Relaxed structures from a DFT study of an N vacancy near the interface of pseudomorphic Al0.25Ga0.75N on GaN(0001)

They can include metastable forms and reference structures, such as a clean host or a free molecule. Learned potentials proposed many of the starting structures, and made any amorphous part.

A reaction's end (Al20Ga140H2N159, charge +1), relaxed in r2SCAN under constraints:
321
Lattice="12.7344 0 0 0 11.0283 0 0 0 25.7721" pbc="T T T"
N 0 1.839 0.706
N 6.366 1.848 0.711
N 9.57 1.829 0.654
N 3.167 1.862 0.657
N 7.978 4.548 0.703
N 1.589 4.601 0.7
N 4.781 4.6 0.692
N 11.155 4.593 0.709
N 9.597 7.342 0.705
N 0.026 7.359 0.657
N 3.19 7.364 0.69
N 1.592 10.116 0.706
N 7.967 10.146 0.705
N 11.14 10.101 0.708
N 4.736 10.152 0.7
Ga 4.901 6.512 1.2
Ga 1.595 0.927 1.337
Ga 11.153 0.911 1.338
Ga 4.738 0.986 1.341
Ga 7.983 0.973 1.341
Ga 9.6 3.628 1.344
Ga 0.015 3.672 1.347
Ga 3.184 3.701 1.331
Ga 1.616 6.437 1.331
Ga 11.218 6.43 1.339
H 7.005 7.715 1.301
Ga 0.007 9.186 1.335
Ga 3.167 9.184 1.349
Ga 6.35 3.685 1.353
Ga 9.563 9.196 1.357
Ga 6.333 9.515 1.447
Ga 8.239 6.246 1.454
H 7.594 8.055 1.733
N 4.811 6.455 3.226
N 1.599 0.927 3.291
N 4.771 0.933 3.291
N 7.966 0.929 3.293
N 11.147 0.918 3.291
N 0.009 3.679 3.297
N 3.193 3.689 3.285
N 6.375 3.678 3.298
N 9.564 3.67 3.294
N 1.606 6.44 3.284
N 7.991 6.401 3.337
N 11.161 6.436 3.292
N 0.003 9.19 3.289
N 3.184 9.199 3.295
N 6.352 9.231 3.332
N 9.548 9.189 3.304
Ga 0.007 1.841 3.936
Ga 6.366 1.843 3.941
Ga 9.565 1.835 3.949
Ga 3.181 1.858 3.94
Ga 1.601 4.604 3.932
Ga 4.784 4.622 3.908
Ga 11.157 4.596 3.941
Ga 0.022 7.356 3.94
Ga 3.21 7.352 3.907
Ga 6.367 7.352 3.935
Ga 1.59 10.116 3.935
Ga 11.154 10.112 3.939
Ga 7.967 4.556 3.975
Ga 9.587 7.359 3.968
Ga 4.741 10.136 3.971
Ga 7.979 10.13 3.966
N 0.004 1.841 5.886
N 3.188 1.846 5.888
N 6.37 1.841 5.889
N 9.556 1.84 5.894
N 1.597 4.6 5.882
N 4.784 4.607 5.869
N 7.967 4.59 5.907
N 11.148 4.598 5.889
N 0.009 7.356 5.888
N 3.198 7.355 5.868
N 6.38 7.36 5.877
N 9.562 7.356 5.902
N 1.595 10.114 5.885
N 4.774 10.118 5.904
N 7.966 10.116 5.901
N 11.147 10.111 5.888
Ga 1.596 0.923 6.529
Ga 4.776 0.93 6.539
Ga 7.962 0.929 6.54
Ga 11.15 0.921 6.534
Ga 0.009 3.679 6.53
Ga 3.191 3.687 6.522
Ga 6.363 3.68 6.534
Ga 9.563 3.676 6.542
Ga 1.605 6.438 6.522
Ga 4.782 6.439 6.524
Ga 7.967 6.435 6.534
Ga 11.157 6.433 6.538
Ga 0.006 9.194 6.531
Ga 3.182 9.188 6.531
Ga 6.37 9.196 6.534
Ga 9.56 9.196 6.543
N 1.595 0.922 8.479
N 4.778 0.923 8.485
N 7.961 0.923 8.486
N 11.146 0.921 8.482
N 0.004 3.679 8.482
N 3.188 3.681 8.474
N 6.368 3.679 8.484
N 9.556 3.678 8.487
N 1.598 6.437 8.474
N 4.78 6.437 8.474
N 7.962 6.436 8.481
N 11.148 6.435 8.484
N 0.002 9.193 8.48
N 3.185 9.191 8.482
N 6.37 9.193 8.48
N 9.554 9.193 8.489
Ga 0.004 1.839 9.122
Ga 3.185 1.844 9.119
Ga 6.368 1.841 9.127
Ga 9.555 1.839 9.125
Ga 1.597 4.6 9.118
Ga 4.776 4.601 9.122
Ga 7.962 4.598 9.123
Ga 11.147 4.597 9.126
Ga 0.007 7.355 9.119
Ga 3.188 7.352 9.121
Ga 6.37 7.355 9.121
Ga 9.555 7.352 9.125
Ga 1.593 10.113 9.122
Ga 4.777 10.112 9.121
Ga 7.959 10.113 9.126
Ga 11.148 10.112 9.126
N 0 1.837 11.074
N 3.184 1.841 11.068
N 6.367 1.837 11.077
N 9.551 1.839 11.073
N 1.595 4.598 11.071
N 4.773 4.599 11.074
N 7.961 4.598 11.075
N 11.141 4.598 11.076
N 0.001 7.353 11.069
N 3.185 7.35 11.073
N 6.368 7.353 11.069
N 9.551 7.35 11.076
N 1.59 10.112 11.074
N 4.778 10.112 11.073
N 7.956 10.112 11.076
N 11.145 10.112 11.077
Ga 1.593 0.921 11.714
Ga 4.773 0.921 11.714
Ga 7.96 0.921 11.717
Ga 11.142 0.921 11.717
Ga 0.001 3.677 11.703
Ga 3.183 3.676 11.714
Ga 6.367 3.678 11.705
Ga 9.551 3.675 11.716
Ga 1.591 6.435 11.714
Ga 4.777 6.436 11.716
Ga 7.957 6.435 11.716
Ga 11.145 6.435 11.716
Ga 0.001 9.189 11.715
Ga 3.183 9.191 11.703
Ga 6.366 9.19 11.716
Ga 9.55 9.191 11.705
N 12.731 3.676 13.649
N 3.181 9.19 13.649
N 1.62 0.937 13.672
N 4.742 0.936 13.672
N 7.987 0.936 13.675
N 11.109 0.936 13.674
N 3.181 3.64 13.672
N 9.548 3.64 13.674
N 6.364 3.676 13.65
N 1.558 6.451 13.672
N 4.804 6.451 13.673
N 7.925 6.451 13.674
N 11.17 6.451 13.673
N 6.364 9.154 13.674
N 9.547 9.19 13.651
N 12.731 9.154 13.673
Al 3.181 1.837 14.274
Ga 6.364 1.838 14.289
Al 9.548 1.838 14.277
Ga 12.732 1.838 14.288
Ga 1.588 4.595 14.287
Ga 4.773 4.595 14.288
Ga 7.956 4.595 14.289
Ga 11.14 4.595 14.288
Ga 3.181 7.352 14.288
Al 6.364 7.352 14.277
Ga 9.548 7.352 14.29
Al 12.731 7.352 14.276
Ga 1.589 10.109 14.287
Ga 4.772 10.109 14.288
Ga 7.956 10.108 14.29
Ga 11.139 10.108 14.29
N 3.179 1.835 16.168
N 9.545 1.836 16.172
N 6.363 1.871 16.246
N 12.729 1.872 16.244
N 1.555 4.575 16.243
N 4.801 4.576 16.245
N 7.923 4.576 16.246
N 11.167 4.576 16.245
N 3.178 7.386 16.245
N 6.362 7.351 16.172
N 9.545 7.386 16.247
N 12.728 7.351 16.169
N 1.617 10.09 16.244
N 4.74 10.089 16.245
N 7.984 10.089 16.248
N 11.105 10.089 16.247
Ga 1.592 0.921 16.844
Ga 4.764 0.92 16.845
Ga 7.96 0.92 16.848
Ga 11.131 0.92 16.846
Ga 3.177 3.667 16.842
Al 6.363 3.674 16.841
Ga 9.545 3.667 16.847
Al 12.728 3.674 16.84
Ga 1.579 6.434 16.842
Ga 4.776 6.435 16.845
Ga 7.947 6.435 16.848
Ga 11.142 6.435 16.846
Al 3.178 9.19 16.84
Ga 6.361 9.182 16.848
Al 9.544 9.188 16.845
Ga 12.728 9.182 16.845
N 6.362 3.672 18.735
N 12.725 3.673 18.733
N 3.176 9.191 18.734
N 9.541 9.186 18.741
N 1.616 0.935 18.802
N 4.735 0.934 18.805
N 7.985 0.933 18.809
N 11.102 0.934 18.806
N 3.174 3.633 18.8
N 9.542 3.635 18.808
N 1.548 6.449 18.8
N 4.8 6.449 18.806
N 7.917 6.449 18.81
N 11.165 6.45 18.807
N 6.359 9.149 18.809
N 12.725 9.15 18.804
Al 3.175 1.834 19.401
Ga 6.36 1.841 19.403
Al 9.544 1.834 19.405
Ga 12.727 1.842 19.402
Ga 1.577 4.589 19.399
Ga 4.772 4.584 19.394
Ga 7.946 4.589 19.405
Ga 11.141 4.589 19.403
Al 6.358 7.349 19.404
Al 12.725 7.35 19.401
Ga 3.17 7.358 19.394
Ga 9.542 7.355 19.409
Ga 1.588 10.104 19.402
Ga 4.762 10.103 19.404
Ga 7.956 10.102 19.409
Ga 11.129 10.103 19.405
N 3.174 1.832 21.292
N 9.542 1.834 21.298
N 6.354 7.346 21.304
N 12.721 7.35 21.293
N 6.359 1.872 21.365
N 12.726 1.872 21.364
N 1.549 4.572 21.36
N 4.798 4.563 21.354
N 7.918 4.575 21.373
N 11.167 4.572 21.365
N 3.165 7.391 21.353
N 9.537 7.385 21.377
N 1.613 10.088 21.363
N 4.735 10.086 21.372
N 7.979 10.084 21.377
N 11.097 10.085 21.369
Ga 4.751 6.422 21.929
Ga 1.588 0.919 21.962
Ga 4.759 0.923 21.961
Ga 7.956 0.922 21.963
Ga 11.13 0.918 21.962
Ga 3.171 3.662 21.956
Al 6.357 3.671 21.961
Ga 9.546 3.665 21.962
Al 12.727 3.671 21.963
Ga 1.571 6.432 21.956
Ga 7.939 6.432 21.965
Ga 11.142 6.431 21.962
Al 3.17 9.188 21.96
Ga 6.354 9.177 21.964
Al 9.541 9.186 21.971
Ga 12.725 9.18 21.962
N 1.618 0.936 23.922
N 4.733 0.939 23.925
N 7.984 0.935 23.926
N 11.102 0.933 23.923
N 3.169 3.628 23.914
N 9.545 3.633 23.925
N 6.361 3.672 23.859
N 12.727 3.672 23.859
N 1.539 6.448 23.913
N 4.756 6.425 23.884
N 11.166 6.449 23.925
N 12.725 9.148 23.923
N 3.172 9.191 23.857
N 9.537 9.184 23.873
N 7.893 6.453 23.958
N 6.348 9.128 23.956
Al 3.17 1.839 24.528
Ga 6.359 1.84 24.523
Al 9.55 1.832 24.523
Ga 12.729 1.84 24.523
Ga 1.58 4.591 24.518
Ga 4.761 4.573 24.516
Ga 7.948 4.579 24.512
Ga 11.145 4.588 24.522
Al 6.288 7.31 24.463
Ga 9.545 7.349 24.516
Ga 3.154 7.357 24.515
Al 12.728 7.351 24.528
Ga 1.584 10.108 24.523
Ga 4.751 10.111 24.511
Ga 7.951 10.106 24.516
Ga 11.135 10.104 24.522

A reaction's end (Al20Ga140H2N159, charge +1), relaxed in r2SCAN:
321
Lattice="12.7344 0 0 0 11.0283 0 0 0 25.7721" pbc="T T T"
H 5.776 6.972 0.205
N 0.009 1.841 0.707
N 3.188 1.805 0.66
N 6.376 1.855 0.713
N 9.563 1.878 0.663
N 4.745 4.54 0.683
N 1.586 4.586 0.702
N 11.148 4.607 0.711
N 7.936 4.667 0.726
N 0.011 7.362 0.655
N 3.14 7.354 0.681
N 9.62 7.38 0.707
N 1.615 10.102 0.707
N 4.829 10.062 0.724
N 11.164 10.127 0.709
N 8.019 10.175 0.709
H 7.089 7.782 1.247
Ga 1.596 0.91 1.339
Ga 4.782 0.923 1.341
Ga 11.147 0.938 1.339
Ga 7.992 0.978 1.347
Ga 3.158 3.631 1.333
Ga 9.559 3.696 1.345
Ga 12.732 3.672 1.348
Ga 4.643 6.348 1.286
Ga 1.565 6.426 1.333
Ga 11.194 6.441 1.344
Ga 0.017 9.191 1.336
Ga 6.361 3.692 1.355
Ga 8.132 6.447 1.447
Ga 3.198 9.182 1.353
Ga 9.588 9.216 1.359
Ga 6.468 9.347 1.449
N 4.813 6.453 3.22
N 1.602 0.924 3.292
N 4.782 0.928 3.292
N 7.974 0.938 3.3
N 11.149 0.929 3.293
N 0.007 3.682 3.298
N 3.192 3.681 3.285
N 6.378 3.686 3.3
N 9.56 3.687 3.296
N 1.607 6.438 3.285
N 11.164 6.443 3.298
N 0.012 9.193 3.291
N 3.198 9.197 3.298
N 9.563 9.2 3.308
N 7.997 6.431 3.356
N 6.383 9.231 3.358
Ga 0.01 1.844 3.937
Ga 3.189 1.845 3.94
Ga 6.374 1.845 3.942
Ga 9.567 1.851 3.947
Ga 1.599 4.599 3.934
Ga 4.786 4.603 3.922
Ga 11.155 4.604 3.942
Ga 0.021 7.361 3.944
Ga 3.2 7.36 3.921
Ga 6.391 7.369 3.936
Ga 1.6 10.116 3.936
Ga 11.162 10.121 3.94
Ga 7.971 4.585 3.964
Ga 9.592 7.372 3.974
Ga 4.77 10.13 3.963
Ga 7.995 10.139 3.975
N 0.009 1.844 5.888
N 3.192 1.846 5.888
N 6.373 1.845 5.891
N 9.561 1.847 5.895
N 1.6 4.601 5.883
N 4.783 4.608 5.872
N 7.967 4.597 5.904
N 11.151 4.602 5.891
N 0.013 7.359 5.891
N 3.2 7.355 5.871
N 6.375 7.359 5.882
N 9.567 7.363 5.91
N 1.602 10.114 5.886
N 4.78 10.119 5.903
N 7.975 10.121 5.911
N 11.155 10.117 5.89
Ga 1.6 0.924 6.53
Ga 4.781 0.929 6.539
Ga 7.967 0.934 6.543
Ga 11.153 0.926 6.534
Ga 0.009 3.681 6.531
Ga 3.191 3.685 6.525
Ga 6.37 3.683 6.534
Ga 9.563 3.682 6.541
Ga 1.605 6.438 6.526
Ga 4.785 6.44 6.531
Ga 7.969 6.44 6.534
Ga 11.159 6.437 6.541
Ga 0.01 9.197 6.533
Ga 3.189 9.193 6.532
Ga 6.376 9.198 6.534
Ga 9.567 9.202 6.549
N 1.597 0.923 8.48
N 4.78 0.924 8.485
N 7.963 0.926 8.489
N 11.148 0.923 8.483
N 0.006 3.68 8.483
N 3.19 3.682 8.476
N 6.369 3.682 8.484
N 9.557 3.681 8.488
N 1.6 6.438 8.476
N 4.781 6.438 8.478
N 7.964 6.439 8.483
N 11.15 6.437 8.487
N 0.005 9.195 8.482
N 3.188 9.191 8.483
N 6.372 9.194 8.482
N 9.558 9.196 8.495
Ga 0.005 1.841 9.123
Ga 3.187 1.844 9.12
Ga 6.37 1.843 9.127
Ga 9.557 1.842 9.126
Ga 1.599 4.6 9.12
Ga 4.777 4.601 9.124
Ga 7.964 4.6 9.124
Ga 11.148 4.599 9.127
Ga 0.008 7.356 9.121
Ga 3.189 7.354 9.124
Ga 6.372 7.357 9.123
Ga 9.557 7.354 9.126
Ga 1.596 10.114 9.123
Ga 4.78 10.113 9.122
Ga 7.962 10.115 9.127
Ga 11.151 10.115 9.128
N 0.001 1.837 11.075
N 3.184 1.841 11.069
N 6.368 1.838 11.078
N 9.552 1.84 11.074
N 1.596 4.598 11.073
N 4.774 4.599 11.075
N 7.962 4.598 11.076
N 11.142 4.598 11.078
N 0.002 7.354 11.07
N 3.185 7.351 11.075
N 6.368 7.354 11.071
N 9.552 7.351 11.078
N 1.591 10.112 11.075
N 4.779 10.112 11.075
N 7.957 10.113 11.078
N 11.147 10.113 11.079
Ga 1.594 0.922 11.714
Ga 4.774 0.922 11.714
Ga 7.961 0.922 11.717
Ga 11.143 0.922 11.717
Ga 0.001 3.678 11.704
Ga 3.184 3.676 11.715
Ga 6.367 3.679 11.706
Ga 9.551 3.676 11.717
Ga 1.591 6.435 11.715
Ga 4.778 6.436 11.716
Ga 7.958 6.436 11.717
Ga 11.146 6.436 11.716
Ga 0.002 9.19 11.716
Ga 3.184 9.192 11.704
Ga 6.367 9.19 11.716
Ga 9.552 9.192 11.706
N 12.731 3.675 13.649
N 3.181 9.19 13.649
N 1.62 0.937 13.672
N 4.742 0.936 13.672
N 7.987 0.936 13.675
N 11.109 0.937 13.675
N 3.181 3.64 13.672
N 9.547 3.64 13.674
N 6.364 3.676 13.651
N 1.558 6.45 13.673
N 4.804 6.451 13.674
N 7.925 6.451 13.675
N 11.17 6.451 13.674
N 6.364 9.154 13.674
N 9.547 9.19 13.651
N 12.731 9.154 13.673
Al 3.18 1.836 14.274
Ga 6.364 1.837 14.288
Al 9.548 1.837 14.277
Ga 12.731 1.838 14.288
Ga 1.588 4.594 14.286
Ga 4.772 4.594 14.288
Ga 7.956 4.595 14.289
Ga 11.139 4.594 14.288
Ga 3.18 7.352 14.287
Al 6.364 7.352 14.277
Ga 9.547 7.352 14.289
Al 12.73 7.352 14.275
Ga 1.588 10.109 14.287
Ga 4.772 10.108 14.288
Ga 7.956 10.108 14.29
Ga 11.139 10.108 14.289
N 3.178 1.833 16.168
N 9.544 1.835 16.172
N 6.362 1.87 16.244
N 12.728 1.871 16.244
N 1.553 4.573 16.242
N 4.8 4.574 16.246
N 7.922 4.575 16.246
N 11.166 4.575 16.245
N 6.361 7.35 16.172
N 3.177 7.385 16.245
N 9.543 7.386 16.247
N 12.726 7.35 16.168
N 1.615 10.089 16.243
N 4.739 10.088 16.244
N 7.983 10.089 16.248
N 11.104 10.089 16.246
Ga 1.59 0.919 16.844
Ga 4.763 0.919 16.844
Ga 7.959 0.919 16.847
Ga 11.13 0.92 16.846
Ga 3.174 3.664 16.839
Al 6.362 3.671 16.838
Ga 9.544 3.666 16.846
Al 12.726 3.672 16.84
Ga 1.576 6.432 16.839
Ga 4.774 6.433 16.844
Ga 7.946 6.434 16.846
Ga 11.14 6.434 16.845
Al 3.176 9.19 16.837
Ga 6.361 9.181 16.847
Al 9.544 9.188 16.844
Ga 12.727 9.181 16.844
N 6.362 3.667 18.731
N 12.721 3.671 18.733
N 3.174 9.191 18.73
N 9.54 9.186 18.739
N 1.614 0.933 18.802
N 4.734 0.932 18.804
N 7.984 0.932 18.808
N 11.099 0.934 18.806
N 3.169 3.627 18.797
N 9.54 3.633 18.806
N 1.542 6.445 18.796
N 4.796 6.446 18.807
N 7.915 6.447 18.809
N 11.162 6.447 18.805
N 6.358 9.146 18.809
N 12.723 9.148 18.803
Al 3.173 1.829 19.4
Ga 6.358 1.837 19.404
Al 9.542 1.834 19.406
Ga 12.724 1.84 19.403
Ga 1.574 4.585 19.396
Ga 4.769 4.574 19.385
Ga 7.944 4.585 19.401
Ga 11.137 4.587 19.404
Al 6.356 7.346 19.402
Al 12.72 7.348 19.399
Ga 3.162 7.358 19.384
Ga 9.54 7.355 19.404
Ga 1.585 10.102 19.401
Ga 4.759 10.102 19.401
Ga 7.956 10.102 19.405
Ga 11.128 10.103 19.405
N 3.173 1.821 21.293
N 9.54 1.835 21.3
N 4.792 4.546 21.341
N 6.347 7.342 21.305
N 12.714 7.348 21.291
N 3.15 7.391 21.34
N 6.357 1.867 21.368
N 12.723 1.87 21.364
N 1.544 4.567 21.358
N 7.913 4.571 21.368
N 11.161 4.571 21.366
N 9.535 7.386 21.371
N 1.612 10.084 21.363
N 4.733 10.082 21.368
N 7.979 10.084 21.374
N 11.097 10.086 21.367
Ga 4.727 6.406 21.888
Ga 1.584 0.913 21.963
Ga 4.759 0.915 21.967
Ga 7.956 0.92 21.967
Ga 11.127 0.919 21.966
Ga 3.163 3.651 21.952
Al 6.355 3.667 21.961
Ga 9.539 3.665 21.968
Al 12.72 3.669 21.963
Ga 1.561 6.427 21.95
Ga 7.945 6.427 21.95
Ga 11.136 6.43 21.963
Al 3.169 9.184 21.959
Ga 6.355 9.182 21.953
Al 9.542 9.187 21.97
Ga 12.723 9.178 21.962
N 4.72 6.399 23.827
N 1.615 0.927 23.923
N 4.739 0.92 23.934
N 7.986 0.934 23.928
N 11.097 0.94 23.927
N 3.158 3.608 23.913
N 9.531 3.644 23.933
N 6.358 3.672 23.862
N 12.717 3.67 23.859
N 1.526 6.44 23.91
N 7.893 6.458 23.945
N 11.156 6.451 23.923
N 6.358 9.12 23.95
N 12.726 9.146 23.923
N 3.18 9.182 23.86
N 9.543 9.189 23.868
Al 6.266 7.291 24.327
Al 3.172 1.816 24.53
Ga 6.362 1.837 24.528
Al 9.544 1.844 24.534
Ga 12.728 1.838 24.524
Ga 1.572 4.581 24.516
Ga 4.747 4.559 24.494
Ga 7.938 4.597 24.533
Ga 11.137 4.593 24.526
Ga 3.142 7.345 24.492
Al 12.717 7.35 24.527
Ga 9.543 7.362 24.526
Ga 1.588 10.1 24.524
Ga 4.768 10.09 24.533
Ga 7.964 10.106 24.529
Ga 11.138 10.111 24.527

A reaction's end (Al20Ga140H2N159, charge +1), relaxed in HSE06:
321
Lattice="12.7344 0 0 0 11.0283 0 0 0 25.7721" pbc="T T T"
H 7.027 7.731 0.059
N 6.36 1.841 0.71
N 9.537 1.823 0.666
N 12.726 1.836 0.711
N 3.183 1.852 0.668
N 1.591 4.597 0.711
N 4.797 4.637 0.716
N 7.948 4.592 0.703
N 11.139 4.588 0.711
N -0.001 7.349 0.67
N 9.504 7.325 0.715
N 3.223 7.354 0.716
N 1.586 10.109 0.71
N 4.763 10.103 0.703
N 7.907 10.075 0.715
N 11.115 10.093 0.711
Ga 1.593 0.927 1.338
Ga 4.759 0.936 1.341
Ga 7.949 0.916 1.344
Ga 11.133 0.911 1.338
Ga 3.193 3.696 1.34
Ga 9.557 3.653 1.34
Ga 1.606 6.436 1.34
Ga 11.15 6.427 1.342
Ga 12.724 9.183 1.338
Ga 0.002 3.674 1.351
Ga 6.356 3.674 1.357
Ga 4.886 6.503 1.368
Ga 3.168 9.187 1.356
Ga 9.527 9.176 1.358
Ga 7.994 6.354 1.456
Ga 6.307 9.246 1.454
N 1.591 0.921 3.292
N 4.768 0.918 3.295
N 7.955 0.915 3.296
N 11.136 0.917 3.292
N 3.185 3.678 3.293
N 6.366 3.673 3.306
N 9.546 3.671 3.293
N 12.732 3.677 3.301
N 1.592 6.437 3.293
N 4.778 6.436 3.327
N 11.14 6.434 3.294
N 3.179 9.192 3.305
N 9.541 9.185 3.306
N 12.728 9.187 3.292
N 7.961 6.423 3.361
N 6.357 9.197 3.362
Ga 3.177 1.843 3.939
Ga 6.361 1.833 3.943
Ga 9.55 1.833 3.941
Ga 12.731 1.837 3.935
Ga 1.592 4.597 3.936
Ga 4.772 4.594 3.947
Ga 11.141 4.593 3.939
Ga 0.001 7.352 3.938
Ga 3.179 7.353 3.946
Ga 1.583 10.112 3.937
Ga 11.141 10.109 3.937
Ga 7.957 4.567 3.972
Ga 6.356 7.347 3.98
Ga 9.566 7.357 3.966
Ga 4.748 10.122 3.971
Ga 7.968 10.117 3.966
N 3.181 1.839 5.891
N 6.364 1.836 5.894
N 9.548 1.837 5.892
N 12.731 1.837 5.888
N 1.59 4.596 5.889
N 4.774 4.594 5.898
N 7.957 4.589 5.911
N 11.139 4.595 5.89
N 3.181 7.353 5.897
N 6.367 7.353 5.918
N 9.552 7.353 5.907
N 12.732 7.351 5.89
N 1.587 10.109 5.889
N 4.768 10.112 5.91
N 7.959 10.111 5.908
N 11.139 10.108 5.889
Ga 1.588 0.919 6.53
Ga 4.77 0.924 6.541
Ga 7.957 0.922 6.541
Ga 11.142 0.918 6.531
Ga -0.001 3.675 6.529
Ga 3.179 3.676 6.533
Ga 6.361 3.672 6.544
Ga 9.554 3.672 6.54
Ga 1.589 6.432 6.533
Ga 4.769 6.431 6.542
Ga 7.96 6.43 6.546
Ga 11.145 6.43 6.538
Ga 3.174 9.189 6.542
Ga 6.364 9.194 6.546
Ga 9.553 9.192 6.545
Ga 12.731 9.19 6.531
N 1.589 0.919 8.482
N 4.773 0.92 8.49
N 7.957 0.92 8.49
N 11.141 0.918 8.483
N 3.181 3.676 8.485
N 6.364 3.675 8.494
N 9.551 3.675 8.489
N 12.732 3.676 8.484
N 1.59 6.433 8.485
N 4.772 6.432 8.491
N 7.959 6.432 8.494
N 11.142 6.432 8.488
N 3.18 9.19 8.493
N 6.365 9.192 8.494
N 9.549 9.19 8.495
N 12.732 9.19 8.483
Ga 3.179 1.839 9.123
Ga 6.365 1.836 9.13
Ga 9.551 1.837 9.124
Ga 12.733 1.837 9.121
Ga 1.59 4.596 9.123
Ga 4.771 4.595 9.128
Ga 7.959 4.594 9.129
Ga 11.142 4.595 9.126
Ga 9.551 7.35 9.129
Ga -0.001 7.352 9.122
Ga 3.18 7.35 9.127
Ga 6.365 7.352 9.126
Ga 1.587 10.111 9.125
Ga 4.772 10.111 9.128
Ga 7.956 10.111 9.13
Ga 11.143 10.11 9.126
N 3.181 1.839 11.074
N 6.366 1.835 11.083
N 9.55 1.838 11.075
N 12.733 1.836 11.075
N 1.593 4.597 11.077
N 4.771 4.596 11.081
N 7.96 4.596 11.082
N 11.139 4.596 11.079
N 3.182 7.35 11.081
N 9.55 7.349 11.082
N -0.001 7.352 11.073
N 6.366 7.352 11.077
N 1.587 10.111 11.079
N 4.776 10.111 11.082
N 7.955 10.111 11.082
N 11.144 10.111 11.079
Ga 1.591 0.921 11.715
Ga 4.771 0.92 11.717
Ga 7.96 0.92 11.717
Ga 11.14 0.92 11.715
Ga -0.001 3.675 11.703
Ga 3.181 3.674 11.716
Ga 6.365 3.677 11.707
Ga 9.55 3.674 11.717
Ga 1.588 6.434 11.716
Ga 4.776 6.435 11.718
Ga 7.956 6.434 11.718
Ga 11.144 6.434 11.716
Ga -0.001 9.188 11.715
Ga 3.181 9.19 11.706
Ga 6.365 9.188 11.718
Ga 9.55 9.19 11.706
N -0.001 3.676 13.65
N 1.62 0.937 13.674
N 4.743 0.936 13.677
N 7.989 0.936 13.676
N 11.113 0.937 13.674
N 3.182 3.642 13.676
N 9.55 3.642 13.676
N 6.366 3.678 13.654
N 1.561 6.45 13.676
N 4.805 6.451 13.678
N 7.928 6.451 13.678
N 11.172 6.451 13.676
N -0.001 9.156 13.674
N 3.182 9.19 13.654
N 6.366 9.155 13.678
N 9.55 9.19 13.654
Ga -0.001 1.84 14.289
Al 3.181 1.839 14.274
Ga 6.366 1.84 14.285
Al 9.551 1.838 14.273
Ga 1.589 4.594 14.288
Ga 4.775 4.596 14.289
Ga 7.957 4.595 14.289
Ga 11.145 4.594 14.287
Al 0 7.353 14.274
Ga 3.183 7.354 14.289
Al 6.366 7.352 14.277
Ga 9.55 7.353 14.289
Ga 1.591 10.11 14.287
Ga 4.772 10.108 14.29
Ga 7.959 10.108 14.289
Ga 11.142 10.109 14.287
N 3.181 1.84 16.169
N 9.553 1.837 16.168
N -0.001 1.874 16.246
N 6.366 1.873 16.241
N 1.56 4.578 16.245
N 4.803 4.58 16.248
N 7.929 4.579 16.249
N 11.175 4.577 16.243
N 0.001 7.354 16.169
N 3.184 7.386 16.248
N 6.367 7.353 16.176
N 9.551 7.386 16.249
N 1.619 10.094 16.244
N 4.745 10.092 16.249
N 7.987 10.092 16.248
N 11.114 10.093 16.243
Ga 1.597 0.924 16.844
Ga 4.766 0.928 16.837
Ga 7.966 0.927 16.837
Ga 11.137 0.923 16.843
Al 0 3.676 16.841
Ga 3.18 3.668 16.842
Al 6.365 3.675 16.834
Ga 9.555 3.666 16.838
Ga 1.583 6.436 16.842
Ga 4.782 6.439 16.847
Ga 7.951 6.438 16.846
Ga 11.153 6.436 16.839
Ga -0.001 9.183 16.844
Al 3.179 9.191 16.835
Ga 6.366 9.182 16.846
Al 9.553 9.192 16.833
N 0.001 3.676 18.737
N 6.364 3.672 18.727
N 3.175 9.191 18.728
N 9.556 9.194 18.726
N 1.622 0.939 18.805
N 4.739 0.946 18.796
N 7.992 0.945 18.797
N 11.112 0.937 18.804
N 3.179 3.64 18.802
N 9.558 3.635 18.796
N 11.182 6.449 18.799
N 1.558 6.451 18.802
N 4.809 6.454 18.816
N 7.927 6.452 18.816
N -0.001 9.152 18.805
N 6.365 9.154 18.815
Ga 0 1.846 19.405
Al 3.179 1.841 19.401
Ga 6.365 1.844 19.397
Al 9.555 1.837 19.399
Ga 1.584 4.593 19.405
Ga 4.779 4.584 19.39
Ga 7.955 4.575 19.378
Ga 11.152 4.591 19.401
Al 0.002 7.353 19.402
Ga 3.175 7.364 19.39
Al 6.368 7.353 19.41
Ga 9.565 7.365 19.381
Ga 1.593 10.108 19.403
Ga 4.753 10.116 19.378
Ga 7.976 10.114 19.381
Ga 11.139 10.107 19.403
N 3.177 1.844 21.296
N 9.556 1.835 21.293
N 7.932 4.546 21.335
N 0.005 7.354 21.297
N 6.372 7.355 21.338
N 9.573 7.394 21.342
N 4.717 10.11 21.335
N 8.006 10.105 21.341
N 6.364 1.872 21.362
N 12.733 1.876 21.368
N 1.56 4.58 21.369
N 4.806 4.567 21.355
N 11.177 4.577 21.365
N 3.174 7.396 21.355
N 1.618 10.094 21.366
N 11.11 10.089 21.367
Ga 4.744 6.416 21.909
Ga 8.009 6.396 21.871
Ga 6.357 9.252 21.872
Ga 1.595 0.925 21.967
Ga 4.758 0.935 21.96
Ga 7.97 0.933 21.958
Ga 11.138 0.92 21.966
Al 0.002 3.675 21.969
Ga 3.178 3.667 21.969
Al 6.367 3.67 21.958
Ga 9.561 3.658 21.961
Ga 1.581 6.439 21.97
Ga 11.163 6.435 21.961
Al 3.174 9.196 21.96
Al 9.551 9.19 21.959
Ga 12.732 9.183 21.967
N 7.968 6.403 23.828
N 6.342 9.212 23.828
N 1.626 0.943 23.928
N 4.734 0.946 23.924
N 7.989 0.943 23.924
N 11.105 0.932 23.928
N 3.194 3.65 23.931
N 9.555 3.629 23.925
N 0.004 3.676 23.866
N 6.367 3.677 23.858
N 11.186 6.449 23.927
N 1.571 6.459 23.932
N 4.817 6.459 23.903
N 3.179 9.193 23.859
N 9.533 9.18 23.863
N 12.729 9.15 23.928
Al 6.407 7.375 24.032
Al 3.18 1.849 24.539
Ga 6.361 1.845 24.525
Al 9.552 1.832 24.536
Ga 12.732 1.841 24.529
Ga 1.591 4.596 24.531
Ga 4.792 4.599 24.538
Ga 7.958 4.577 24.511
Ga 11.152 4.586 24.528
Ga 9.562 7.337 24.511
Al 0.008 7.353 24.541
Ga 3.193 7.369 24.538
Ga 1.589 10.111 24.528
Ga 4.755 10.118 24.512
Ga 7.949 10.121 24.512
Ga 11.13 10.101 24.528
H 7.569 8.04 25.358
